{"formula": "Ga3AlP4", "sg": "P-43m, no. 215", "case": "Co_Al, an ordered alloy", "xc": "DD-RSH-CAM", "nearest-neighbour Co–P distance, charge state 0 [Å]": 2.38, "cobalt displacement from the lattice site in the 0 charge state [Å]": 0.01, "nearest-neighbour Co–P distance, charge state -1 [Å]": 2.38, "cobalt displacement from the lattice site in the -1 charge state [Å]": 0.00}